Calculated properties

crystal & space group & functional & result \\
\hline
IrPt4Zn5 & P4/mmm & DFT-r2SCAN & interband ε2 (3 eV) 11; interband ε2 (5 eV) 6.5 \\
YRh4ZnIn2 & P4/mmm & DFT-r2SCAN & states at the Fermi level per eV per atom of its element (Y 4d) 0.15; states at the Fermi level per eV per atom of its element (Rh 4d) 0.19; states at the Fermi level per eV per atom of its element (Zn 3d) 0.010; states at the Fermi level per eV per atom of its element (In 5s) 0.022; states at the Fermi level per eV per atom of its element (In 5p) 0.12 \\